Simulation summary

| formula | space group | case | theory | result |
|---|---|---|---|---|
| ordered Ga0.5Al0.5P0.25As0.75 | Fmm2 | (001) in-plane biaxial strain of +1.5%, no out-of-plane cell relaxation | r2SCAN | min. optical phonon freq. at Γ (imag. as negative) 99.85 cm-1; ε_∞ (isotropic average) 9.574; mean long-wavelength refractive index 3.094 |
| MgHgZnSe3 | Cm | - | PBEsol | min. optical phonon freq. at Γ (imag. as negative) 33.59 cm-1 |
| alpha-quartz SiO2 | P3221 | +4.5% shear strain between [1-100] and [0001] | PBEsol | min. optical phonon freq. at Γ (imag. as negative) 115.1 cm-1 |
| Mg2SnHg3Se3Te3 | Cm | - | HSE06 | min. optical phonon freq. at Γ (imag. as negative) 29.13 cm-1 |
| ZrAu2Ga | Fm-3m | - | HSE06 | min. optical phonon freq. at Γ (imag. as negative) 85.61 cm-1 |
| V4NbB4 | I4/m | - | PBEsol | min. optical phonon freq. at Γ (imag. as negative) 145.1 cm-1 |
| Ga2AlBSb4 | P3m1 | (0001) plane strained biaxially by +2% | r2SCAN | min. optical phonon freq. at Γ (imag. as negative) 40.80 cm-1 |
| BaPb2N2 | P-3m1 | - | HSE06 | min. optical phonon freq. at Γ (imag. as negative) 42.42 cm-1 |